DFT results

alpha-cristobalite SiO₂ (101) surface carrying 4.9 × 10¹⁴ single silanols/cm², band of the O-H stretch of OH bonded to Si (one mode per cell) at the reacting site after the step O-SiMe3* + BCl3 → O-BCl2* + SiMe3Cl (earlier: SiMe3(NMe2) binds at O-H and loses NMe2 as HNMe2), 1.6 nm² cell; rev-vdW-DF2 (remark: the product may have lower forms); ⟨d⟩ of the stretching bonds 0.973 Å